Simulation summary

tungsten(V) oxide (W2O5) [P-1]; r2SCAN meta-GGA; atomic volume: 11.6 Å³ per atom